Calculated properties

* S_Si defect 4.5 Å beneath the Mo/Si-terminated tetragonal MoSi2(110) surface: RPBE on rescaled rev-vdW-DF2 geometries (remark: the same calculation in rev-vdW-DF2 missed its lab check on pure metals) substitution energy (S taken from gaseous H2S minus H2, Si returned to solid Si) 1.71 eV
* O2Zr (#29), polar orthorhombic structure, axes b < c < a, in shear on (110) along [001], other stresses relaxed: RPBE (remark: not checked against measurements; the functionals may not fail in the same way; the crystal gives way abruptly) engineering shear strain at the peak stress 3.5 %
* (Al + Mo)-doped rutile TiO2 (8-f.u. cell, Ti sites substituted with 2 Al and 1 Mo), lowest arrangement found, stress-free, space group Imm2, the ideal rutile cell's axes a ≤ b: LDA (remark: the same calculation in r2SCAN+rVV10 missed its lab check; functionals give different space groups; the cell is polar, so this may be a frozen ferroelectric's response; undoped rutile TiO2 comes out much too soft) soft-mode frequency along a 76 cm-1, soft-mode frequency along b 76 cm-1, soft-mode frequency along c 137 cm-1, soft-mode share of the ionic permittivity along a 0.61, soft-mode share of the ionic permittivity along b 0.61, soft-mode share of the ionic permittivity along c 0.13
* anatase O2Ti, interstitial Ru (Ru_i) diffusion, path: the lowest for long-range travel, charge +4: HSE06 (remark: a rival form or path lies close; not checked against measurements) migration volume (positive if pressure raises the barrier) -1.3 Å³
* BaTiO3 perovskite with 2 Ba→K and 2 Ti→Ta substitutions per 8 formula units, one quasi-random cell, stress-free, space group Cm, pseudocubic axes a ≤ b ≤ c: r2SCAN+rVV10 (remark: this method missed its lab check; the cell is polar, so this may be a frozen ferroelectric's response) soft-mode frequency along a 162 cm-1, soft-mode frequency along b 162 cm-1, soft-mode frequency along c 98 cm-1, soft-mode share of the ionic permittivity along a 0.12, soft-mode share of the ionic permittivity along b 0.12, soft-mode share of the ionic permittivity along c 0.13
* wurtzite AlN (P63mc), B on Al's site next to interstitial H, charge 0, spin 1/2, about Cs symmetry: HSE06 (remark: this charge is never the stable one) net spin on all the Al atoms 0.23 electrons, net spin on all the B atoms 0.49 electrons, net spin on all the H atoms 0.03 electrons, net spin on all the N atoms 0.25 electrons
* Ge–O bond cleavage in Ge(OH)3-OGe(OH)3 (a cluster model of GeO2) by H3PO4 in aqueous solution, 3 further explicit waters, etchant at 1 mol/L, an alternative to the lowest path found, associative path: PBE0-D3(BJ)/SMD//B3LYP-D4 (remark: this method missed its lab check) Gibbs energy barrier at 25 °C (largest rise from the reactants or any minimum reached first) 36.9 kJ/mol
* the reaction Ru(chd)(CO)3* → Ru(chd)(CO)2* + CO* on Al-terminated RuAl(100) precovered with 6.2 CH3 per nm², 1.61 nm² cell, chd: 1,3-cyclohexadiene: r2SCAN+rVV10//rev-vdW-DF2 (remark: the same calculation in rev-vdW-DF2 missed its lab check on clean surfaces' barriers) activation barrier from the adsorbed reactant 1.63 eV, energy of the transition state relative to the gas-phase reactant 0.73 eV, energy of the transition state less that on the clean surface, both relative to the gas 1.63 eV
* NTi, diffusion of Ti-site vanadium via Ti vacancies, path: the lowest for long-range travel: PBEsol (remark: a rival form or path lies close; not checked against measurements) migration volume (positive if pressure raises the barrier) 6.4 Å³, slope of the migration barrier with tensile biaxial strain in the (001) plane (minimum over orientations) -301 meV/%, slope of the migration barrier with tensile biaxial strain in the (001) plane (maximum over orientations) -139 meV/%, slope of the migration barrier with tensile strain under uniaxial stress along [100] (minimum over orientations) -125 meV/%, slope of the migration barrier with tensile strain under uniaxial stress along [100] (maximum over orientations) 10 meV/%
* the reaction Ir(EtCp)(CO)2* → Ir(EtCp)(CO)* + CO* on Ir(111) precovered with 5.6 CO per nm², 1.61 nm² cell: harmonic transition-state theory on r2SCAN+rVV10//rev-vdW-DF2 (remark: the same calculation in rev-vdW-DF2 missed its lab check on clean surfaces' barriers; may be too fast, as any rise to the separated fragments isn't counted) log10 of the forward rate constant in s⁻¹ (200 °C) 13.0, log10 of the forward rate constant in s⁻¹ (300 °C) 12.9, log10 of the forward rate constant in s⁻¹ (400 °C) 12.9
* In/Ge(100)-p(2×2) (single adatom, clean surface with buckled dimers), unreacted with the surface: PBEsol (remark: the same calculation in r2SCAN+rVV10 missed its lab check) binding energy against the free atom (positive if bound) 2.58 eV
* [Ce(C5H7O2)(H2O)6]³⁺ in aqueous solution, square antiprismatic, singlet, ligand bound by 2 carbonyl O; ligand, in any protonation state: acetylacetonate: ωB97M-V/SMD//B3LYP-D4 with 12 explicit outer waters total intrinsic atomic orbital charge on the outer waters 0.75 e
* Al(CH3O)Cl2 + CH3OH → Al(CH3O)2Cl + HCl (gas-phase protonolysis): ωB97X-D3(BJ) reaction entropy at 298 K and 1 bar -22.3 J/(mol K), zero-point contribution to the reaction enthalpy -10.1 kJ/mol
* amorphous HfOF2 (a-HfOF2), ligand transfer F* + HCl → Cl* + HF, which hands Cl to a top Hf atom (originally bonded to 6 F), 1.39 nm² cell: HSE06-D3(BJ)//r2SCAN+rVV10 (remark: r2SCAN+rVV10 missed its lab check on barriers; one site of one small amorphous model; the barrier may be largely the molecule's release from another site) activation barrier (from the adsorbed state) 0.68 eV, transition-state energy (relative to the separated reactants) 0.15 eV, reverse barrier (from the adsorbed products) 0.21 eV, overall barrier (largest rise from any state to a later one, desorption included) 0.70 eV
* hexagonal wurtzite Al0.67Sc0.33N(0001) slab between the Ti-terminated (111) surfaces of two TiN electrodes shorted together, 8 cation planes thick, ordered alloy with zigzag chains of the rarer cation, rock-salt TiN strained to fit the film, abrupt single-domain model, with W in place of the metal of the electrode's first plane at its top interface, polarized away from the top interface: PBEsol on r2SCAN+rVV10 geometries (remark: the same calculation in HSE06 missed its lab check; the electrode is strained by up to 5.6%; an electrode reconstructed) electron barrier (interface that the polarization points away from) 0.55 eV, electron barrier (interface that the polarization points toward) 1.43 eV, hole barrier (interface that the polarization points away from) 2.36 eV, hole barrier (interface that the polarization points toward) 1.47 eV
* OZn, As_Zn, net spin 1 μB at charge +2 and 0 μB at charge +1: r²SCAN (remark: one charge is never the lowest (negative U)) mass-weighted displacement ΔQ between the charge states (+2/+1) 6.65 amu^½ Å, largest displacement of an atom between the charge states (+2/+1) 1.09 Å
* addition reaction RuOF4 + HBr → Ru(OH)BrF4 in the gas phase: ωB97M-V//ωB97X-D3(BJ) (remark: not checked against measurements; spin-contaminated) reaction enthalpy at 298 K 5.8 kJ/mol, Gibbs energy of reaction at 100 °C and 1 bar 48.8 kJ/mol, Gibbs energy of reaction at 200 °C and 1 bar 60.2 kJ/mol, Gibbs energy of reaction at 300 °C and 1 bar 71.4 kJ/mol, Gibbs energy of reaction at 400 °C and 1 bar 82.4 kJ/mol
* Cu(110) slab with a single Sc-for-Cu substitution at 3.7 Å depth: RPBE on rescaled rev-vdW-DF2 geometries (remark: the same calculation in rev-vdW-DF2 missed its lab check on pure metals) substitution energy (Sc taken from solid Sc, Cu returned to solid Cu) -0.13 eV
* bare Mo(110), ordered monolayer of the carboxylic acid C12H25NO2 (R-COOH → RCOO* + ½ H2, R = 11-aminoundecyl), 4.09 molecules per nm², 2 per cell: r2SCAN+rVV10 on rev-vdW-DF2 geometries (remark: not checked against measurements) work function of the uncoated surface 4.77 eV
* gas-phase dissociative ionization e⁻ + Ta(NMe2)4 → Ta(NMe2)3 + NMe2⁺ (rearranged) + 2 e⁻: r2SCAN-D4//ωB97X-D3(BJ) (remark: not checked against measurements) thermochemical threshold energy at 0 K 9.44 eV
* a-InGaO (In:Ga = 1:5), Ga atom (bonded to 5 O at 1.88 to 2.11 Å), defect-free, quenched sample 4: LAK on r2SCAN geometries (remark: such values missed their lab check; a learned potential made the glass) quadrupole coupling C_Q of ⁷¹Ga -11.6 MHz
* CO2 adsorbed on fluorinated bixbyite Y2O3(111), with 3.1 bridging F per nm², coverage 0.52 per nm², intact: ωB97M-V//r2SCAN+rVV10 (remark: not checked against measurements) adsorption energy (negative if bound) -1.34 eV
* WO3 in non-crystalline form, reaction W-O + HF → W-F + H-O of one molecule with one W-O bond, at one 1.71 Å bond picked for a low transition state, with the attacked W bonded to 5 O, and the leaving O to 1 W, at the transition state: r2SCAN+rVV10 (remark: a learned potential made the glass; its cells are open ones, with large voids; the attacked bond doesn't fully break; a higher saddle may lie on the way) distance from the attacked W to the leaving O 1.76 Å, distance from the attacked W to the molecule's F 2.81 Å, distance from the molecule's F to the transferred H 1.01 Å, distance from the leaving O to the transferred H 1.47 Å
* α-cristobalite SiO2(101) with 4.9 single Si-OH groups per nm², reaction O-Mn(EtCp)* + H2O + H2O → O-Mn(OH)* + EtCpH + H2O (co-reactant's ligand exchange; following O-H* + Mn(EtCp)2 → O-Mn(EtCp)* + EtCpH; the grafted Mn is bonded to one O and one OH of the surface), 1.63 nm² cell: rev-vdW-DF2//r2SCAN+rVV10 (remark: r2SCAN+rVV10 missed its lab check on barriers) activation barrier (from the adsorbed state) 0.93 eV, transition-state energy (relative to the separated reactants) -0.63 eV, reverse barrier (from the adsorbed products) 0.89 eV, overall barrier (largest rise from any state to a later one, desorption included) 1.74 eV
* Mo substituting for Co at the coincidence interface of Si-terminated CoSi2(111) with Ta-terminated WC-type TaN(0001), one solute atom per 0.86 nm², matched at 7:12 surface cells, rotated by 10.9°, TaN strained by -2.2% and -2.2%: r²SCAN (remark: this method missed its lab check; an idealized interface, with no sites tried inside the TaN; the conductor would break within itself first) Rice-Wang change in the work of separation per solute atom (negative if embrittling) (solute on the CoSi2 fracture surface) 0.73 eV, change in the work of separation per area (solute on the CoSi2 fracture surface) 0.14 J/m²
* HfSiO4 (I41/amd), B on Si's site next to interstitial H, charge +1, spin 1/2, about C1 symmetry, nucleus: H with 1 O at 0.98 Å and 1 Hf at 2.55 Å, part of the defect, 2.71 Å from the atom with the most spin: HSE06 isotropic ¹H hyperfine coupling a 0.22 MHz, axial ¹H hyperfine coupling b (A∥ = a + 2b) 3.19 MHz, net spin on the atom (in its Voronoi cell) -0.001 electrons
* amorphous InGaZnO4 with 6.9 OH/nm², band of the bend of OH bonded to In and Zr (the lower in wavenumber of 2 such; one mode per cell) at the reacting site before the step O-ZrCl3* + H2O → O-ZrCl2(OH)* + HCl (earlier: ZrCl4 binds at O-H and loses Cl as HCl), 1.2 nm² cell: rev-vdW-DF2 (remark: such values missed their lab check in r2SCAN+rVV10; one small patch, and a learned potential made the glass; other bonds also changed, which the equation doesn't show) harmonic wavenumber 985 cm-1
* heavily doped CdTe (F-43m) with 3.12% substitution of Cd by Li ([Li] = 4.5×10²⁰ cm⁻³), periodic array of neutral dopants, at the undoped r2SCAN+rVV10 lattice, no spin-orbit coupling: r²SCAN (remark: the same calculation in HSE06 missed its lab check) theoretical change in the band gap (undoped host with as many holes in jellium) 0.014 eV, rise of the absorption edge (undoped host with as many holes in jellium) 0.261 eV, optical effective mass (undoped host with as many holes in jellium) 0.617 m_e, unscreened plasma energy (undoped host with as many holes in jellium) 1.00 eV
* [Sc(H3SiO4)(OH)(H2O)4]⁺(aq), octahedral, singlet, ligand bound by 1 O, protonated at O ×3; ligand, in any protonation state: silicate: B3LYP-D4/C-PCM with no outer waters (remark: a structure keeps a stray imaginary mode) bond length from Sc to the ligand's O 1.985 Å, bond length from Sc to hydroxide 1.944 Å, shortest bond length from Sc to water 2.205 Å, longest bond length from Sc to water 2.262 Å
* CCCHCC adsorbed on Al/Co-terminated CoAl(110) precovered with 3.3 I per nm², 0.91 nm² cell: RPBE//rev-vdW-DF2 (remark: the same calculation in rev-vdW-DF2 missed its lab check on clean surfaces) formation energy (against CH4(g) and H2(g)) 9.52 eV, change in adsorption energy from the clean surface (positive if weaker) 1.06 eV
* nitrogen substituting for oxygen near the interface of amorphous HfO2 on amorphous InGa3Zn2O8, 0.1 Å into the amorphous InGa3Zn2O8 from interface 1, at a site bonded to 2 Hf + 1 In, Fermi level at the VBM of amorphous InGa3Zn2O8, against N2 molecules and O2 molecules: HISS (remark: one site in one model; includes a wider rearrangement of the stack; not converged with the cell's size; its depth differs with its charge; not checked against measurements) formation energy (charge +1) 1.60 eV
* W(CO)6 on Si(111) terminated by one CH3 group per surface Si atom, coverage 0.87 per nm², intact: r2SCAN+rVV10 (remark: not checked against measurements) adsorption energy (negative if bound) -0.34 eV